First-principles data

Compound, Space group, Method, Orientationally averaged effective hole mass (harmonic average) [mₑ]
BaPCl, No. 9, PBE+SOC, 1.133
ordered ZnSn0.5Si0.5N2, No. 7, WC, 0.521